At the r2SCAN+rVV10 level, CeLaBr4 (P2/m) shows a local magnetic moment on La of 0.06 μB and a local magnetic moment on Ce of 1.33 μB.